DFT results

With rev-vdW-DF2, we obtain for a sheet of CoTe2 (space group P-3m1) (2 layers) a workfunction of 5.04 eV.